ωB97M-V//ωB97X-D3(BJ) run on gas-phase dissociative electron attachment e⁻ + ZnEt(nPr) → ZnEt⁻ + nPr (remark: not checked against measurements) finished: thermochemical threshold energy at 0 K = 2.08 eV
ωB97M-V//ωB97X-D3(BJ) run on process RhOBr(g) + e⁻ → RhO(g) + Br⁺(g) + 2e⁻ (remark: not checked against measurements) finished: thermochemical threshold energy at 0 K = 14.35 eV
ωB97M-V//ωB97X-D3(BJ) run on the gas-phase dissociative ionization e⁻ + ScCl3(OMe2) → ScCl3⁺ + Me2O + 2 e⁻ (remark: not checked against measurements) finished: thermochemical threshold energy at 0 K = 12.43 eV
ωB97M-V//ωB97X-D3(BJ) run on gas-phase dissociative electron attachment e⁻ + 2-C5F8 → C2F5⁻ + CF3CC, parent molecule: octafluoro-2-pentyne (remark: not checked against measurements) finished: thermochemical threshold energy at 0 K = 3.43 eV
PBE0-D3(BJ)//ωB97X-D3(BJ) run on gas-phase ion-pair formation e⁻ + HfEt(NMe2) → Hf(NMe2)⁺ + C2H5⁻ + e⁻ (remark: not checked against measurements; the spin-orbit correction may lower a closed shell slightly too much) finished: thermochemical threshold energy at 0 K = 9.01 eV
B2GP-PLYP-D3(BJ)//ωB97X-D3(BJ) run on gas-phase ion-pair formation e⁻ + SnMe3(NMe2) → SnMe3⁺ + NMe2⁻ + e⁻ (remark: not checked against measurements) finished: thermochemical threshold energy at 0 K = 8.58 eV
PBE0-D3(BJ)//ωB97X-D3(BJ) run on gas-phase ion-pair formation e⁻ + Ga(CH2SiMe3)Cl2 → Ga(CH2SiMe3)Cl⁺ + Cl⁻ + e⁻ (remark: not checked against measurements) finished: thermochemical threshold energy at 0 K = 7.37 eV
CCSD(T)//ωB97X-D3(BJ) run on dissociation of an isolated SiHClBrI molecule into SiClBrI and H⁻ upon capture of a free electron (remark: not checked against measurements) finished: thermochemical threshold energy at 0 K = 3.02 eV
B2GP-PLYP-D3(BJ)//ωB97X-D3(BJ) run on the gas-phase dissociative electron attachment e⁻ + Mo(CO)(PH3) → Mo(PH3)⁻ + CO (remark: not checked against measurements; a ground state's spin is unsure; the neutral has a lower form) finished: thermochemical threshold energy at 0 K = 1.43 eV
ωB97M-V//ωB97X-D3(BJ) run on gas-phase dissociative ionization e⁻ + HfMeF3 → HfF3 + CH3⁺ + 2 e⁻ (remark: not checked against measurements) finished: thermochemical threshold energy at 0 K = 13.24 eV
B2GP-PLYP-D3(BJ)//ωB97X-D3(BJ) run on gas-phase dissociative electron attachment e⁻ + 4-ClC6H4NH2 → C6H4Cl (SMILES Clc1cc[c]cc1) + NH2⁻, parent molecule: 4-chloroaniline (remark: not checked against measurements) finished: thermochemical threshold energy at 0 K = 3.80 eV
B2GP-PLYP-D3(BJ)//ωB97X-D3(BJ) run on gas-phase dissociative ionization e⁻ + Bi(OMe)3 → Bi(OMe)2 + OCH3⁺ (rearranged) + 2 e⁻ (remark: not checked against measurements) finished: thermochemical threshold energy at 0 K = 9.97 eV
PBE0-D3(BJ)//ωB97X-D3(BJ) run on gas-phase dissociative electron attachment e⁻ + In(MeCp) → In + MeCp⁻ (remark: not checked against measurements) finished: thermochemical threshold energy at 0 K = 1.45 eV
CCSD(T)//ωB97X-D3(BJ) run on reaction BCl2(AsH3)(g) + e⁻ → BCl2(g) + AsH3⁺(g) + 2e⁻ (remark: not checked against measurements) finished: thermochemical threshold energy at 0 K = 10.06 eV
B2GP-PLYP-D3(BJ)//ωB97X-D3(BJ) run on gas-phase dissociative electron attachment e⁻ + Si(NMe2)2(NEtMe) → Si(NMe2)2 + NEtMe⁻ (remark: not checked against measurements) finished: thermochemical threshold energy at 0 K = 1.43 eV
ωB97M-V//ωB97X-D3(BJ) run on the gas-phase dissociative ionization e⁻ + HfF4(PMe3) → HfF4 + PMe3⁺ + 2 e⁻ (remark: not checked against measurements) finished: thermochemical threshold energy at 0 K = 8.69 eV